DFT results

At the r2SCAN+U level, BaFe<sub>2</sub>(SeO<sub>3</sub>)<sub>4</sub> (P2/c, #13) (calculated at 300 K) shows an ω at 50% κ<sub>ph</sub> accumulation of 46 cm⁻¹ and an ω at 90% κ<sub>ph</sub> accumulation of 216 cm⁻¹.

At the r²SCAN level, Ca<sub>3</sub>Al<sub>2</sub>Ge<sub>3</sub>O<sub>12</sub> garnet shows a phonon free energy at 50 K of 77 meV/atom, a phonon free energy at 100 K of 76 meV/atom, a phonon free energy at 200 K of 70 meV/atom, a phonon free energy at 298 K of 58 meV/atom, a phonon free energy at 600 K of -15 meV/atom and a phonon free energy at 1000 K of -165 meV/atom.

According to HSE06 with spin–orbit coupling, conduction electrons in cubic LaAlO<sub>3</sub> has a 600 K Seebeck coefficient when doped to 1e+18 carriers per cubic centimeter of -544 uV/K, a 600 K Seebeck coefficient when doped to 1e+19 carriers per cubic centimeter of -347 uV/K, a 600 K Seebeck coefficient when doped to 1e+20 carriers per cubic centimeter of -164 uV/K and a 600 K Seebeck coefficient when doped to 1e+21 carriers per cubic centimeter of -46 uV/K.

At the r2SCAN+U level, AgZnNiF<sub>6</sub> (C2/c, #15) shows a square root of the per-axis mean-square displacement (MSD) of Ag at 298 K of 0.089 Å, a square root of the per-axis mean-square displacement (MSD) of Zn at 298 K of 0.098 Å, a square root of the per-axis mean-square displacement (MSD) of Ni at 298 K of 0.091 Å and a square root of the per-axis mean-square displacement (MSD) of F at 298 K of 0.116 Å.

At the r2SCAN with spin–orbit coupling level, CaRhF5 (C2/c) (remark: The undoped crystal's own electrons and holes change the coefficient by 10 μV/K or more up to 10¹⁹ per cm³ at 900 K, and the second set's often at heavier doping and lower temperature too. Those values, of which some even have their sign reversed, hang on the gap, and on giving electrons and holes the same relaxation time. r2SCAN usually makes a gap too narrow. HSE06 gives these bands a gap of 3.11 eV; The holes are so heavy that they may hop rather than move in bands, which the calculation assumes) shows an intrinsic S at T = 600 K (DOS scattering model) of -1091 uV/K and an intrinsic S at T = 900 K (DOS scattering model) of -810 uV/K.

At the r2SCAN+rVV10 level, Al<sub>3</sub>AsSe<sub>3</sub> (Cm, #8) (calculated at 300 K) shows a grain-interior phonon thermal conductivity parallel to a at 100 nm grain size of 4.3 W/m·K, a lattice contribution to the thermal conductivity along b within one grain of size 100 nm of 10 W/m·K and a κ<sub>L</sub> along c in a single 100 nm grain of 4.3 W/m·K.

According to r2SCAN and r2SCAN+rVV10, Ba<sub>2</sub>SiP<sub>2</sub> (P2<sub>1</sub>/c, #14) has a static dielectric constant κ of 16.1.

According to r²SCAN, AgGeTeO<sub>6</sub> (C2/c, #15) has a volume of 12.0 A^3/atom.

At the r2SCAN and r2SCAN+rVV10 level, Hg<sub>3</sub>Se<sub>2</sub>Cl<sub>2</sub> (I2<sub>1</sub>3, #199) (remark: signs depend on the cell's orientation) shows a bare electronic contribution to r<sub>41</sub> of 0.10 pm/V.

According to r2SCAN+U, spinel ZnCo<sub>2</sub>O<sub>4</sub> (calculated at 300 K) has a median mean free path of heat carriers of 260 nm, a median group velocity v<sub>g</sub> of the heat carriers of 3.9 km s⁻¹ and a median relaxation time of heat-carrying phonons of 46 ps.

According to HSE06, RbF·H<sub>2</sub>O (Pnma, #62) has an electronic dielectric constant of 1.97, a refractive index n of 1.40, a linear birefringence of 0.029, a reflectance in the transparent region below the gap of 0.028 and an electronic polarisability of 4.03 Å³ per formula unit.

According to r2SCAN+rVV10, monoclinic ferroelectric Sn<sub>2</sub>P<sub>2</sub>S<sub>6</sub> (calculated at 300 K) has an ω at 50% κ<sub>ph</sub> accumulation of 24 cm⁻¹ and an ω at 90% κ<sub>ph</sub> accumulation of 63 cm⁻¹.

According to r2SCAN+U, Ba<sub>2</sub>TaVO<sub>6</sub> (I4/mmm, #139) has a square root of the per-axis mean-square displacement (MSD) of Ba at 298 K of 0.071 Å, a square root of the per-axis mean-square displacement (MSD) of Ta at 298 K of 0.051 Å, a square root of the per-axis mean-square displacement (MSD) of V at 298 K of 0.056 Å and a square root of the per-axis mean-square displacement (MSD) of O at 298 K of 0.076 Å.

At the HSE06 with spin–orbit coupling level, conduction electrons in chalcopyrite BeSiN<sub>2</sub> shows a maximum power factor per unit relaxation time (PF/τ) for Seebeck magnitudes ≥ 100 μV/K at 300 K of 6.5 ×10¹⁰ W/(m K² s).

According to r2SCAN and r2SCAN+rVV10, Rb<sub>6</sub>OBr<sub>4</sub> (R-3c, #167) has an ω<sub>LO</sub>,max of 291 cm⁻¹.

According to r2SCAN+rVV10, ZnSiP (Cm) has a ⟨ω<sub>ph</sub>⟩ of 254 cm⁻¹, a Debye temperature from the mean phonon frequency of 487 K, a width of the largest phonon bandgap of 0 cm⁻¹, a ZPVE of 47.2 meV/atom and a constant-volume specific heat (Cv, 298 K) of 0.517 kJ/(kg K).